First-principles data

compound & system & functional & remark & result \\
\hline
SiMe3Cl adsorbed on bare β-Si3N4(0001) & non-dissociative adsorption, θ = 0.67 nm⁻² & r2SCAN+rVV10 & the surface is metastable, as it has a lower form; at best metastable, as a reacted form is lower in r2SCAN+rVV10 & deformation energy of the surface 0.23 eV; deformation energy of the adsorbate 0.32 eV; interaction energy of the deformed adsorbate and surface -1.81 eV; nonlocal dispersion term of the adsorption energy -0.40 eV \\
C₂H₄ on clean Si(100)-p(2×2) with buckled dimers & non-dissociative adsorption, θ = 0.85 nm⁻² & r2SCAN+rVV10 & - & deformation energy of the surface 0.38 eV; deformation energy of the adsorbate 2.47 eV; interaction energy of the deformed adsorbate and surface -5.19 eV; nonlocal dispersion term of the adsorption energy -0.16 eV; zero-point energy change on adsorption 0.06 eV; highest harmonic wavenumber of the adsorbate 3101 cm-1 \\
SiMeCl3 adsorbed on bare Rh(111) & non-dissociative adsorption, θ = 1.01 nm⁻² & r2SCAN+rVV10 & at best metastable, as a reacted form is lower in r2SCAN+rVV10 & deformation energy of the surface 0.05 eV; deformation energy of the adsorbate 0.03 eV; interaction energy of the deformed adsorbate and surface -0.92 eV; nonlocal dispersion term of the adsorption energy -0.54 eV \\
C₂H₄ on O-terminated TiN(111), with a full O layer occupying the next N layer's sites & non-dissociative adsorption, θ = 1.08 nm⁻² & r2SCAN+rVV10 & an idealized termination & deformation energy of the surface 0.00 eV; deformation energy of the adsorbate 0.00 eV; interaction energy of the deformed adsorbate and surface -0.22 eV; nonlocal dispersion term of the adsorption energy -0.16 eV; zero-point energy change on adsorption 0.02 eV; highest harmonic wavenumber of the adsorbate 3219 cm-1 \\
HCN/α-cristobalite SiO₂(101), single-silanol density 4.9 nm⁻² & non-dissociative adsorption, θ = 0.61 nm⁻² & r2SCAN+rVV10 & - & deformation energy of the surface 0.17 eV; deformation energy of the adsorbate 0.00 eV; interaction energy of the deformed adsorbate and surface -0.76 eV; nonlocal dispersion term of the adsorption energy -0.10 eV; zero-point energy change on adsorption 0.04 eV; highest harmonic wavenumber of the adsorbate 3283 cm-1 \\
adsorption structure of CF₄ on unterminated cubic TaN(100), distorted & non-dissociative adsorption, θ = 0.65 nm⁻² & r2SCAN+rVV10 & the program warned about an electronic state; the thin slab distorts; the surface is metastable, as it has a lower form; at best metastable, as a reacted form is lower in r2SCAN+rVV10 & deformation energy of the surface 0.00 eV; deformation energy of the adsorbate 0.01 eV; interaction energy of the deformed adsorbate and surface -0.34 eV; nonlocal dispersion term of the adsorption energy -0.23 eV; zero-point energy change on adsorption 0.01 eV; highest harmonic wavenumber of the adsorbate 1257 cm-1 \\
SiCl₄ on an otherwise clean Ti(0001) surface & non-dissociative adsorption, θ = 0.84 nm⁻² & r2SCAN+rVV10 & the slab's magnetism is unchecked; the slab's magnetism is probably much exaggerated; at best metastable, as a reacted form is lower in r2SCAN+rVV10 & deformation energy of the surface 0.04 eV; deformation energy of the adsorbate 0.01 eV; interaction energy of the deformed adsorbate and surface -0.55 eV; nonlocal dispersion term of the adsorption energy -0.38 eV; zero-point energy change on adsorption 0.00 eV; highest harmonic wavenumber of the adsorbate 604 cm-1 \\
atomic O adsorbed on amorphous Al2O3 with 7.2 F per nm² & coverage of 0.90 nm⁻² & r2SCAN+rVV10 & one small patch, and a learned potential made the glass; the surface is metastable, as it has a lower form; a bond of the surface opens & deformation energy of the surface 1.50 eV; interaction energy of the deformed adsorbate and surface -3.66 eV; nonlocal dispersion term of the adsorption energy -0.09 eV; zero-point energy change on adsorption 0.09 eV; highest harmonic wavenumber of the adsorbate 943 cm-1 \\
SiF2 adsorbed on bare Cu(111) & coverage 1.14 per nm², intact & r2SCAN+rVV10 & a lower site may have been missed & deformation energy of the surface 0.02 eV; deformation energy of the adsorbate 0.00 eV; interaction energy of the deformed adsorbate and surface -2.17 eV; nonlocal dispersion term of the adsorption energy -0.24 eV; zero-point energy change on adsorption 0.05 eV; highest harmonic wavenumber of the adsorbate 883 cm-1 \\
HfCp(NMe2)3 adsorbed on bare monoclinic ZrO2(-111) & non-dissociative adsorption, θ = 0.75 nm⁻² & r2SCAN+rVV10 & - & deformation energy of the surface 1.55 eV; deformation energy of the adsorbate 3.54 eV; interaction energy of the deformed adsorbate and surface -7.77 eV; nonlocal dispersion term of the adsorption energy -1.21 eV \\
Ti(OiPr)4 adsorbed on bare Mo(110) & non-dissociative adsorption, θ = 0.65 nm⁻² & r2SCAN+rVV10 & - & deformation energy of the surface 0.30 eV; deformation energy of the adsorbate 1.54 eV; interaction energy of the deformed adsorbate and surface -5.51 eV; nonlocal dispersion term of the adsorption energy -1.40 eV \\
EtSH adsorbed on a free monolayer of MoS2, with one top S in 16 missing & non-dissociative adsorption, θ = 0.72 nm⁻² & r2SCAN+rVV10 & - & deformation energy of the surface 0.36 eV; deformation energy of the adsorbate 0.26 eV; interaction energy of the deformed adsorbate and surface -1.14 eV; nonlocal dispersion term of the adsorption energy -0.45 eV \\
SiF₄ + bare rutile TiO₂(110) system & non-dissociative adsorption, θ = 0.87 nm⁻² & r2SCAN+rVV10 & at best metastable, as a reacted form is lower in r2SCAN+rVV10 & deformation energy of the surface 0.03 eV; deformation energy of the adsorbate 0.02 eV; interaction energy of the deformed adsorbate and surface -0.76 eV; nonlocal dispersion term of the adsorption energy -0.28 eV; zero-point energy change on adsorption 0.02 eV; highest harmonic wavenumber of the adsorbate 1059 cm-1 \\
MeOH adsorbed on bare Si0.5Ge0.5(100), with buckled dimers (p(2×2)) & non-dissociative adsorption, θ = 0.82 nm⁻² & r2SCAN+rVV10 & one random arrangement of the alloy & deformation energy of the surface 0.17 eV; deformation energy of the adsorbate 0.05 eV; interaction energy of the deformed adsorbate and surface -1.40 eV; nonlocal dispersion term of the adsorption energy -0.20 eV; zero-point energy change on adsorption 0.07 eV; highest harmonic wavenumber of the adsorbate 3564 cm-1 \\
aniline adsorbed on bare monoclinic HfO2(001) & coverage 0.95 per nm², intact & r2SCAN+rVV10 & the surface is metastable, as it has a lower form & deformation energy of the surface 0.26 eV; deformation energy of the adsorbate 0.09 eV; interaction energy of the deformed adsorbate and surface -2.01 eV; nonlocal dispersion term of the adsorption energy -0.42 eV \\
trimethyl(pyrrolidino)silane adsorbed on bare Ru(0001) & coverage 0.99 per nm², intact & r2SCAN+rVV10 & - & deformation energy of the surface 0.11 eV; deformation energy of the adsorbate 0.39 eV; interaction energy of the deformed adsorbate and surface -1.99 eV; nonlocal dispersion term of the adsorption energy -0.92 eV \\